fivefold site of GaF₃(011̄2), reaction GaI* + F* + HI(g) → GaI2* + HF(g) at a top Ga atom (originally bonded to 5 F), 2.01 nm² cell | rev-vdW-DF2//r2SCAN+rVV10 (remark: not checked against measurements; a state may be metastable) | ligand uptake energy (negative = exothermic): 0.07 eV
the gas-phase dissociative electron attachment e⁻ + IrCp(NH3) → Ir(NH3) + Cp⁻ | ωB97M-V//ωB97X-D3(BJ) (remark: not checked against measurements) | 0 K thermochemical threshold energy: 1.71 eV
the 180° domain wall on (31-40) in wurtzite MgTe, an IDB* with a kink every 3½ cells, whose step moves those kinks, at +3% biaxial strain across the polar axis | HSE06 on r2SCAN+rVV10 geometries (remark: not checked against measurements; small changes of the gap are unreliable) | calculated band gap (of a single domain, on the supercell's k-mesh): 2.95 eV | calculated band gap (with the walls, on the supercell's k-mesh): 2.92 eV | valence band edge relative to the single-domain value: 0.04 eV | CBM shift with respect to the single domain: 0.01 eV
unimolecular decomposition of HfCl₃(OSiH₃)(g) to HfCl₂(OSiH₃)(g) and Cl(g) | ωB97M-V//ωB97X-D3(BJ) (remark: not checked against measurements) | BDE(0 K): 5.29 eV
amorphous InGaZnO_x (In/Ga/Zn molar ratio 5/1/6), O atom (bonded to 2 In and 2 Zn; 2.77 Å from the defect) at an O vacancy holding one H (charge -1; as H on metal; the missing O was bonded to 2 In and 2 Zn; nearest metals Zn at 1.9 Å, In at 2.1 Å, In at 2.1 Å, Zn at 2.5 Å and In at 3.2 Å) | r2SCAN meta-GGA (remark: not checked against measurements; a learned potential made the glass; it may ionize in a larger cell; metals trap two of the electrons, and in HSE06 such forms are almost never as stable as charge +1; without the cell's charged background, about 0.2 eV higher per unit of positive charge; with the core hole its sign may differ) | initial-state chemical shift of the O 1s binding energy from its mean in the defect-free film: 0.28 eV | initial-state ΔBE(O 1s) vs. the same atom without the defect: -0.41 eV
Mo(N(CH3)2)3 adsorbed on Mo(321) | RPBE//rev-vdW-DF2 (remark: the same calculation in rev-vdW-DF2 missed its lab check) | ΔEf [Mo(s), CH₄(g), NH₃(g), H₂(g) reference]: 6.52 eV
amorphous organosilicate dielectric (SiCOH) averaging 0.33 methyl groups per silicon atom (simulated as Si₃₀C₁₀O₅₅H₃₀), reaction Si-O + H2O → Si-OH + H-O of one molecule with one Si-O bond, at one 1.63 Å bond picked for a low product, with the attacked Si bonded to 3 O and 1 C, and the leaving O to 2 Si at an angle of 151° to the bond | r2SCAN+rVV10 (remark: the glass is a bond-switching model) | zero-point contribution to the precursor-state energy (referenced to the gas-phase molecule and pristine glass): 0.12 eV | ZPE correction to the TS energy (relative to the gas-phase molecule and the empty glass): -0.01 eV | change in zero-point energy on reaction (from the free molecule and the empty glass): 0.10 eV
neutral Rh atom interacting with a neutral Pd atom in vacuum, lowest electronic state found, classical scattering by the repulsive part of the potential, by centre-of-mass energy | scalar-relativistic CCSD(T) (remark: not checked against measurements; less sure, as one determinant describes the pair poorly) | momentum-transfer cross section at 100 eV: 4.75 Å² | momentum-transfer cross section at 300 eV: 3.10 Å² | momentum-transfer cross section at 1000 eV: 1.82 Å² | momentum-transfer cross section at 3000 eV: 1.01 Å²
methylated a-SiO₂ (SiOCH model) with 2.8 Si-CH₃ and 1.4 OH per nm², reaction O-H* + Ru(EtCp)2 → O-Ru(EtCp)* + EtCpH (Ru(EtCp)2 = bis(ethylcyclopentadienyl)ruthenium) at a full inhibitor layer of (dimethylamino)dimethyl(3,3,3-trifluoropropyl)silane (bound by SiMe2(C2H4CF3)(NMe2) + H* → SiC5H10F3* + C2H7N; 0.7 per nm²), 1.45 nm² cell, gas at 10 Pa | transition-state theory on HSE06-D3(BJ)//r2SCAN+rVV10 (remark: not checked against measurements; an unconfirmed saddle; includes a rearrangement of the surface; one patch of a glass that a learned potential made; the slab may have a lower form; with estimated vibrations) | kB T² d ln k/dT for the reaction from the adsorbed state at 250 °C: 2.65 eV | log10(k/s⁻¹) from the adsorbed state at 250 °C: -12.3 | log10 of the rate constant of the reverse reaction in s⁻¹ at 250 °C: 7.2 | log10 of the reactive sticking coefficient at 250 °C: -24.1
gaseous Mo(O)H2, name: dihydridooxomolybdenum | ωB97X-D3(BJ) | ZPE correction: 0.390 eV
amorphous InGaZnO4 of low density (4.75 g/cm³), Zn atom (bonded to 4 O; 2.39 Å from the defect) at interstitial H (charge +1; as a hydroxyl; nearest metals Zn at 2.4 Å, Ga at 2.5 Å, Ga at 2.6 Å, In at 2.8 Å and In at 3.0 Å) | LAK on r2SCAN geometries (remark: such values missed their lab check; a learned potential made the glass; includes a lasting rearrangement of the glass) | ⁶⁷Zn quadrupole coupling C_Q (eQV_zz/h): 28.7 MHz
gaseous LaCp3(NH3) | PBE0-D3(BJ) | dipole moment of the molecule, μ: 3.93 D | E_HOMO: -5.68 eV | calculated E_gap (HOMO-LUMO): 4.82 eV | zero-point vibrational energy (ZPVE): 756.4 kJ/mol | S° at T = 298 K: 561 J/(mol K) | ω of the strongest IR band (harmonic): 774 cm⁻¹
p(2×2)-O/Ir(111) (0.25 ML, fcc hollow), surface Ir atom (bonded to 9 Ir, and to O of the adsorbate; 1.2 Å below the adsorbate-free surface's top heavy atom) beside reacted HCHO (split into CHO (on Ir and O) and H (on Ir)), coverage 0.98 per nm² | RPBE ΔSCF on r2SCAN+rVV10 geometries (remark: other products may be lower) | Ir 4f7/2 core-level binding energy relative to EF (calibrated against one experimental peak): 60.61 eV | Ir 4f7/2 CLS relative to the substrate component: -0.20 eV
α-Ga2O3 (R-3c), As on Ga's site, neutral, 1e20 defects/cm³, 300 K, relaxation-time approximation | HSE06 (partly with r2SCAN force constants) + T-matrix and Boltzmann transport (remark: the same calculation in r2SCAN missed its lab check; may not be converged in the phonon mesh) | phonon frequency f_50 at 50% of the accumulated κph: 2.5 THz | phonon mean free path (MFP) at which cumulative κ reaches 50% of the total: 44 nm
the reaction SiH3Cl* → SiH2Cl* + H* on Ni-terminated δ-Ni2Si(100) (axes b < a < c) | r2SCAN+rVV10//rev-vdW-DF2 (remark: the same calculation in rev-vdW-DF2 missed its lab check; it probably has a faster way to split) | activation energy from the adsorbed reactant: 0.04 eV | Ea,app (from the gas-phase reactant): -2.08 eV
Langmuir–Hinshelwood step cyclo[CCHCHCHCH](a) + O(a) → cyclo[CCCHCHCH](a) + OH(a) over Rh(211) | rev-vdW-DF2 | r(C···H) of the scissile bond in the transition structure: 1.44 Å | d(H–O) at the transition state for the incipient bond: 1.19 Å | transition-state imaginary-mode wavenumber with immobile slab atoms, sign dropped: 1293 cm⁻¹ | transition-state net Bader charge of the adsorbate: -1.04 e | ΔE_ZPE‡ for the forward reaction: -0.15 eV
bare Cu(111), reaction [C4H9O3P]H* + MoCl5 → [C4H9O3P]MoCl4* + HCl at a full inhibitor layer of butylphosphonic acid (bound by BuPO3H2 → PC4H10O3* + ½ H2; 5.4 per nm²), 1.48 nm² cell | rev-vdW-DF2//r2SCAN+rVV10 (remark: not checked against measurements; from a constrained structure, not a true saddle) | ΔETS (vs. separated reactants): 3.06 eV
gas-phase reaction Ru(C2H5)Cp(CO)2 + Si(NH2)4 → Ru(NH2)Cp(CO)2 + Si(NH2)3(CH2CH3), second reactant: a molecular model of an amino group; surface modeled: silicon nitride | transition-state theory with Eckart tunneling on ωB97M-V//ωB97X-D3(BJ) (remark: not checked against measurements; another of the model's groups binds in the highest saddle, which may lie too low; part of the path wasn't followed, so the barrier may be higher) | log10 per-collision reaction probability (HPL, 100 °C): -38.5 | log10 per-collision reaction probability (HPL, 200 °C): -32.0 | log10 per-collision reaction probability (HPL, 300 °C): -27.8 | log10 per-collision reaction probability (HPL, 400 °C): -24.8
AlMe2Cl adsorbed on fluorinated α-Al2O3(0001), with 15.3 bridging F per nm², coverage 0.73 per nm², intact | ωB97M-V//r2SCAN+rVV10 (remark: not checked against measurements; counts from the monomer, though the vapour can be largely dimers) | adsorption energy E_ads (negative = exothermic): -0.45 eV
gaseous TeMe(NHMe) | PBE0-D3(BJ) | dipole moment of the molecule, μ: 1.83 D | E_HOMO: -5.86 eV | calculated E_gap (HOMO-LUMO): 5.18 eV | zero-point vibrational energy (ZPVE): 237.7 kJ/mol | S° at T = 298 K: 350 J/(mol K) | ω of the strongest IR band (harmonic): 507 cm⁻¹
clean RuAl(110), surface Ru atom (bonded to 6 Al and 4 Ru, and to Si of the adsorbate; 0.1 Å above the adsorbate-free surface's top heavy atom; one of 2 alike) beside reacted SiCl2 (split into ClSi (on Al and Ru) and Cl (on Al and Ru)), coverage 1.00 per nm² | r2SCAN ΔSCF on r2SCAN+rVV10 geometries (remark: its lab check passed, but had no case like this; its calibration, in a metal, may not carry over; other products may be lower) | Ru 3d5/2 core-level binding energy relative to EF (calibrated against one experimental peak): 278.82 eV
polar orthorhombic (Pca21) Hf0.5Zr0.5O2 with Ca on 3.12% of the cation sites and compensating vacancies on 1.56% of the O sites, (111) film at +1% biaxial strain, one quasi-random Zr16Hf15CaO63 cell | r2SCAN meta-GGA (remark: not checked against measurements) | calculated band gap (counting any defect levels): 4.02 eV
wurtzite ZnO, B-for-Zn substitution, q = +1, defect density 1×10²⁰ cm⁻³, RTA at 300 K, without phonon-carrier scattering | r2SCAN + T-matrix and Boltzmann transport (remark: this method missed its lab check on dopants that give free carriers; the defect's scattering is probably a little low) | phonon frequency f_50 at 50% of the accumulated κph: 1.9 THz | phonon mean free path (MFP) at which cumulative κ reaches 50% of the total: 120 nm
amorphous Si₃N₄ film surface with NH₂ and NH site densities of 4.3 and 4.3 nm⁻², respectively, WF6 adsorbed on a full inhibitor layer of acetylacetone (enol) (bound by Hacac + NH2* → C5H7O2* + NH3; 3.4 per nm²), 1.16 nm² cell, gas at 10 Pa | transition-state theory on optB88-vdW//r2SCAN+rVV10 (remark: not checked against measurements; one patch of a glass that a learned potential made; the slab has a lower form; with estimated vibrations) | log10(equilibrium coverage) of the molecularly adsorbed species at 400 °C, as a fraction of sites and with reactions neglected: -9.1
gallium monophosphide, substitutional W impurity at the Ga site (WGa), net spin 1 μB at charge 0 and 0 μB at charge -1 | DD-r2SCAN (remark: such values missed their lab check) | vertical transition energy for radiative electron capture, initial charge state 0: 0.72 eV | vertical photoionization energy for electron emission from charge state -1: 0.88 eV | vertical emission energy for radiative hole capture at charge state -1: 1.47 eV | Franck-Condon photoionization energy for hole release from charge 0: 1.63 eV
F adsorbed on clean diamond C(100)-2×1 with unbuckled dimers, 2.0 atoms/nm², reaction 1/2 F2(g) → F(surface), 1.01 nm² cell | RPBE//r2SCAN+rVV10 (remark: r2SCAN+rVV10 missed its lab check on metals; r2SCAN+rVV10's magnetism here may be an artefact) | ΔEr averaged over coverage from 0 to this value: -3.50 eV
a-TiO₂ with a surface OH coverage of 4.1 per nm², reaction Ru(tmm)(CO)3 → Ru(tmm)(CO)2* + CO (Ru(tmm)(CO)3 = tricarbonyl(trimethylenemethane)ruthenium) at a full inhibitor layer of 3-hexyne (bound by hexyne + H* → C6H11*; 2.7 per nm²), less one molecule per cell,, 1.46 nm² cell | rev-vdW-DF2//r2SCAN+rVV10 (remark: not checked against measurements; one patch of a glass that a learned potential made) | reaction energy before product desorption, relative to the separated reactants: 0.74 eV
CH₃OH adsorbed at the Si-terminated (011) face of MnP-structured RhSi, with axes b < a < c | rev-vdW-DF2 | d_min(O–Si), adsorbate O to surface Si: 1.95 Å | longest C–H bond in the adsorbed species: 1.10 Å | intra-adsorbate C–O bond length: 1.47 Å | intra-adsorbate O–H bond length: 0.99 Å
aqueous half-reaction [CoCl3(H2O)3] + e⁻ ⇌ [CoCl3(H2O)3]⁻ | ωB97M-V/SMD//B3LYP-D4 with no outer waters and a literature proton hydration energy (remark: this method missed its lab check; the method's mean absolute error on like measurements is 0.49 V) | standard-state reduction potential referenced to SHE: 1.97 V
MoCl₃ adsorbed on Si-terminated t-MoSi₂(112) | detailed balance with unit sticking on r2SCAN+rVV10//rev-vdW-DF2 (remark: the same calculation in rev-vdW-DF2 missed its lab check on binding energies; some starts fell apart, so it may be short-lived) | lg(k_des/s⁻¹) at T = 200 °C: -31.9 | lg(k_des/s⁻¹) at T = 300 °C: -23.2 | lg(k_des/s⁻¹) at T = 400 °C: -17.1
amorphous form of In₂O₃, O atom (bonded to 4 In; 3.33 Å from the defect) at an O vacancy (charge 0; the missing O was bonded to 4 In; nearest metals In at 1.6 Å, In at 2.1 Å, In at 2.1 Å and In at 2.7 Å) | LAK on r2SCAN geometries (remark: such values missed their lab check; a learned potential made the glass; it may ionize in a larger cell) | ¹⁷O quadrupolar coupling constant C_Q: 1.69 MHz
the gas-phase reaction Si(OiPr)4 → Si(OH)(OiPr)3 + propene | ωB97M-V//PBE0-D3(BJ) (remark: not checked against measurements) | one-step enthalpic barrier at 298 K: 249.1 kJ/mol | ΔG‡ (298 K, 1 bar), one step: 243 kJ/mol | ΔG‡ (500 K, 1 bar), one step: 239 kJ/mol | ΔG‡ (700 K, 1 bar), one step: 234 kJ/mol